Calculated properties

Within DFT (LDA), the lithium gold telluride LiAuTe in F-43m is found to have a softest optical mode frequency at q = 0 (negative if unstable) of 105.2 cm⁻¹.
Within DFT (LDA), the V-Ga-Co compound VGaCo₂ in P4/mmm is found to have a softest optical mode frequency at q = 0 (negative if unstable) of 86.49 cm⁻¹.
Within AM05, the lead cadmium tin selenide Pb₂CdSnSe₄ in R3m is found to have a softest optical mode frequency at q = 0 (negative if unstable) of 43.87 cm⁻¹.
Within DFT-PBEsol, the Ti-Au compound TiAu₄ in I4/m (uniaxial [100] strain of -0.75%) is found to have a softest optical mode frequency at q = 0 (negative if unstable) of 73.12 cm⁻¹.
Within DFT-r2SCAN, LuMnNO in P4/mmm (remark: not the ground state) is found to have a softest optical mode frequency at q = 0 (negative if unstable) of 112.6 cm⁻¹.
Within DFT (LDA), the Pd-Au-In compound PdAuIn₂ in Fm-3m is found to have a softest optical mode frequency at q = 0 (negative if unstable) of 78.57 cm⁻¹.
Within DFT-HSE06, rock-salt PbTe (uniaxial [111] strain of +2.4%) is found to have a softest optical mode frequency at q = 0 (negative if unstable) of -26.39 cm⁻¹.
Within MACE-MPA-0 (machine-learned potential), the Sr-Mg-Ag compound SrMg₂Ag₃ in P6/mmm is found to have a softest optical mode frequency at q = 0 (negative if unstable) of -34.48 cm⁻¹.